{"compound": "monoclinic ZrO2", "system": "Os at the Zr position (Os_Zr), q = +1, S = 3/2, approximately C1 symmetry", "method": "HSE06", "summed spin population Σρ(O) [electrons]": 0.82, "summed spin population Σρ(Os) [electrons]": 2.12, "summed spin population Σρ(Zr) [electrons]": 0.06}